Computed values

O vacancy with added H near the amorphous La₂O₃/amorphous SiO₂ interface, 2.4 Å into the amorphous La2O3 from interface 1 by DFT (r2SCAN) (remark: one site in one model; the passivant doesn't stay bonded at the defect; an unsure charge correction; its depth differs with its charge; the same calculation in HSE06 missed its lab check) → E_t − E_v (+3/+1), a-La₂O₃ 2.08 eV